Compound, System, Functional, Average bond length for the stretching mode [angstrom]
α-cristobalite SiO2(101) with 4.9 single silanols per nm², "band of the Si-O stretch of OH bonded to Si (mixed with the bend of OH bonded to Si; motion of the slab's own bonds; 8 modes per cell) at the reacting site before the step O-H* + HfCl4 → O-HfCl3* + HCl, 1.6 nm² cell", rev-vdW-DF2, 1.644